First-principles data

Compound & Case & Theory & Remark & Result \\
\hline
clean TiN(100) & reaction [C2H3O2]* + Mo(PhEt)2 → [C2H3O2]Mo(PhEt)* + PhEt (Mo(PhEt)2 = bis(ethylbenzene)molybdenum) at a full inhibitor layer of acetic acid (bound by AcOH → C2H3O2* + ½ H2; 5.6 per nm²), 1.78 nm² cell, gas at 10 Pa & transition-state theory on rev-vdW-DF2//r2SCAN+rVV10 & not checked against measurements; with estimated vibrations & activation energy from the local Arrhenius slope for gaseous product desorption at 250 °C 0.44 eV; log10 of the desorption rate constant of the gaseous product in s⁻¹ at 250 °C 11.9 \\
Bi_Ga in free-standing monolayer GaS & - & HSE06 hybrid DFT & such sites, shapes and spins missed their lab check & total spin magnetization for charge state -2 0.0 μB; nearest-neighbour Bi–Ga distance in charge state -2 2.62 Å; Q$_B$(Bi) at q = -2 0.23 e \\